Calculated properties

crystal	symmetry	system	theory	remark	result
TiSi (titanium monosilicide)	Pnma	Cᵢ diffusion	PBEsol on rescaled r2SCAN geometries	not checked against measurements; reaching this path from the most stable site may cost more	3D migration energy barrier Em without zero-point correction 1.80 eV; energy barrier to diffusion in 3D with zero-point vibrational energy from r2SCAN 1.78 eV
NiLuGe	Pnma	r²SCAN geometry, b < a < c setting	r2SCAN + SOC + Boltzmann transport with a constant mean free path	the same calculation in r2SCAN missed its lab check; so anisotropic that a polycrystal's value can lie far from the mean	single-band carrier concentration at 295 K from the absolute value of the mean RH 2.37 ×10²² cm⁻³; Hall-effect mobility at 295 K per nm of carrier mean free path 1.62 cm2/V·s
gas-phase ligand-exchange reaction NbF₅ + SiH(CH₃)₃ → NbHF₄ + SiF(CH₃)₃	-	-	ωB97X-D3(BJ)	-	bond length r(Nb–F) (reactant 1, reacting bond) 1.87 Å; Nb–F Mayer bond order in the first reactant (reacting bond) 0.93; Hirshfeld stockholder charge of the first reactant's niobium atom 1.16 e; length of the silicon–hydrogen bond that reacts in the second reactant 1.49 Å; Mayer bond order (MBO) of the reactive Si–H bond in the second reactant 0.94; Hirshfeld partial charge on the Si atom of the second reactant 0.36 e
interstitial O in amorphous InGaZnO4 (cooled at 3 K/ps)	-	at a site where it rests at charge 0 as a peroxide ion, with O bonded to Ga at 1.89 Å, Zn at 2.01 Å, Ga at 2.27 Å, and O bonded to Ga at 1.96 Å, Zn at 2.26 Å	DD-PBE0	a learned potential made the glass; not checked against measurements, and a related check on crystals missed; one site in one model	(0/2-) level's depth below the conduction band minimum 1.40 eV; (0/2-) level relative to the valence band maximum 2.12 eV
gas-phase dissociation WCp(CO)2(NO)⁻ → WCp(CO)2 + NO⁻	-	-	ωB97M-V//ωB97X-D3(BJ)	not checked against measurements; far from the other functionals; a ground state's spin is unsure	dissociation energy (T = 0 K) 4.37 eV
gaseous CF2I2	-	name: difluorodiiodomethane	ωB97X-D3(BJ)	-	zero-point energy EZP 0.306 eV; lowest harmonic frequency 116 cm⁻¹; highest harmonic vibrational frequency 1147 cm⁻¹
La-doped wurtzite GaN with La on 16.7% of cation sites	-	(0001) growth plane, +3% biaxial strain, disorder represented by a single quasi-random Ga₄₀La₈N₄₈ supercell	r2SCAN+rVV10	not checked against measurements	c-axis longitudinal speed of sound under open-circuit conditions 6.75 km/s
clean (2×1)-reconstructed Si₀.₅Ge₀.₅(001) under −2.0% epitaxial strain, matched to Si	-	reaction Ge (adatom) + Si (top layer) → Ge (top layer) + Si (adatom) (an adatom's exchange into the top layer), lateral cell area of 2.36 nm²	transition-state theory on RPBE//r2SCAN+rVV10	not checked against measurements; one random arrangement of the alloy	decadic logarithm of the kinetic constant for passing over the barrier, k in s⁻¹, at 400 °C 4.8; decadic logarithm of the kinetic constant for passing over the barrier, k in s⁻¹, at 600 °C 6.7; decadic logarithm of the kinetic constant for passing over the barrier, k in s⁻¹, at 800 °C 7.9; decadic logarithm of the kinetic constant for passing over the barrier, k in s⁻¹, at 1000 °C 8.7